CSi<sub>5</sub> in P3m1, No. 156 | GFN1-xTB (tight binding) | volume: 18.3 Å³/atom